Simulation summary

compound	system	functional	remark	Al-Cl distance at the transition state (a bond that the reaction forms) [Å]	lower bound on the transition state's imaginary frequency [cm-1]
Al(111) + 0.9 Cl nm⁻² (terrace)	etch step *AlCl + *Cl → AlCl2(g) (the Al is an adatom, and takes Cl from the terrace), 1.10 nm² cell	r²SCAN+rVV10	the saddle may be that of another motion	3.68	38